Simulation summary

Within vdW-DF-cx, a (110) slab of W8Cr (#139) (slab thickness = 13.2 Å) is found to have a density of states within about 0.2 eV of the Fermi energy of 0.682 states/eV per atom. A (110)-oriented film of FeIr4Zn (around 8 angstroms thick, outermost iron swapped out for cobalt) was studied in r2SCAN, where its density of states within about 0.2 eV of the Fermi energy equals 0.995 states/eV per atom, its spin polarisation of the electronic states near the Fermi level equals -3.80 % and its max. atomic spin moment ms equals 3.133 μ_B. A (10-10) slab of ScZrIn (#194) (slab thickness = 17.3 Å) was studied in vdW-DF2 (remark: doubtful: the cells may differ in a second way, such as a distortion that only some of them made, so their differences needn't come from the stated change), where its density of states within about 0.2 eV of the Fermi energy equals 1.194 states/eV per atom. A (101) film of NbRh (about 11 Å thick) was studied in HSE06, where its density of states within about 0.2 eV of the Fermi energy equals 0.514 states/eV per atom.